Computed values

Q: What does the RPA on a second structure type (on r2SCAN's orbitals) give for delafossite CuGaO2 (space group R-3m)?
A: The relative energy of the chalcopyrite form by the RPA is 163 meV per atom and the absolute RPA energy difference from the chalcopyrite form is 163 meV per atom.

Q: What does the RPA on a second structure type (on r2SCAN's orbitals) give for CuF2Li (space group R-3m)?
A: The relative energy of the chalcopyrite form by the RPA is 146 meV per atom and the absolute RPA energy difference from the chalcopyrite form is 146 meV per atom.

Task: estimate the the RPA on a second structure type (on r2SCAN's orbitals) result for LiAgF2 (space group R-3m).
Answer: relative energy of the chalcopyrite form by the RPA 9 meV per atom and absolute RPA energy difference from the chalcopyrite form 9 meV per atom